First-principles data

Formula	Space group	Case	Theory	Remark	Result
O18 Sr1 V13	No. 1	-	Meep, on r²SCAN+U with the gap of HSE06	-	extinction ratio of the wire grid at 193 nm 11.9 dB; transmission of the wire grid at 193 nm 51 %
Cs1 N2 Nb1	No. 227	-	TASK	-	theoretical E$_g$ 2.31 eV
AgSn2Se3	Immm	-	PBEsol	-	phonon-limited resistivity along the most conductive direction at 300 K, including spin-orbit coupling 35.58 μΩ cm; electrical resistivity anisotropy ratio (max/min) including spin-orbit coupling 1.46; electrical resistivity due to phonon scattering at 77 K in the Ziman approximation, with spin-orbit interaction 9.13 μΩ cm; temperature coefficient of resistivity (TCR) due to electron-phonon scattering at 300 K, including spin-orbit interaction 0.345 % per K; Drude scattering time τ at 300 K (with SOC) 6.7 fs; unscreened plasma energy ħω_p (PBEsol, spin-orbit interaction included) 4.05 eV
C2 Te1 Tm2	No. 12	-	r²SCAN+rVV10, harmonic	-	minimum optical phonon frequency at q = 0 (r2SCAN, imaginary given as negative) 87 cm-1; r2SCAN frequency of the highest-lying Γ phonon before the LO-TO correction 1501 cm-1; r2SCAN frequency of the softest cell-doubling mode (imaginary shown as negative) 38 cm-1; max. imag. phonon freq. (r2SCAN, listed as negative, 0 if none) 0 cm-1; highest phonon frequency calculated with r2SCAN 1501 cm-1; r²SCAN mean phonon frequency 294 cm-1
Hf1 La1 Pd6(113) surface	No. 123	-	r²SCAN	-	vacuum work function 3.88 eV
As1 Ca3 P2(10$\bar{1}$1) surface	No. 189	-	r²SCAN+rVV10	-	surface energy γ 1.00 J/m^2
Mg2GeSe4	Pnma	-	perturbation theory (r²SCAN)	-	high-frequency dielectric constant ε$_∞$ used in the AMSET calculation 6.0
C1 Hf1 N1 Zr1	No. 160	-	r²SCAN, with independent particles	-	extinction coefficient κ of the film at a wavelength of 365 nm 1.21; 365 nm refractive index (RI) of the film 2.69
Ba2 La3 Nb1 O15 Ti3	No. 158	-	HSE06	-	theoretical E$_g$ 4.34 eV
Ag1 Al1 Cd2 O4	No. 121	-	a fit to the RPA's screening (on r²SCAN's bands)	-	range-separation parameter of the model dielectric function 1.35 Å⁻¹
Mg1 Se2 Zn1	No. 115	-	r²SCAN	-	density ρ 4.19 g cm⁻³; formation energy with respect to competing phases 19 meV per atom
zircon-type holmium chromate(310) surface	-	-	r²SCAN	-	surface energy γ 0.78 J/m^2
Ge1 P4 Si1 Zn2(110) surface	No. 82	-	r²SCAN+rVV10	-	surface energy γ 1.09 J/m^2
TlErS2	R-3m	-	DD-RSH-CAM	4f levels left out	offset of the lowest direct gap above the band gap calculated with DD-RSH-CAM 1.30 eV
Al1 As1 Ga1 P1	No. 160	-	Boltzmann equation in the hybrid HSE06	-	wave-like tunneling fraction of κ$_L$ at 300 K from the Boltzmann transport equation with HSE06 0.15 %; maximum-to-minimum directional phonon thermal conductivity ratio at 300 K from HSE06 1.13; κ$_L$ along the lowest-κ$_L$ direction (HSE06, 300 K) 46.88 W/m-K; mean fractional phonon linewidth ⟨Γ/ω⟩ at T = 300 K from HSE06 0.5 %; average κ$_L$ at 300 K (HSE06, BTE) 50.99 W/m-K
CuHg2AlTe4	I-4	temperature: 900, bands: hse06, carriers: electrons, doping: 19	r²SCAN's bands fitted to HSE06's (with spin-orbit coupling)	-	energy gap E$_g$ of the band structure used, at the HSE06+SOC level 0.80 eV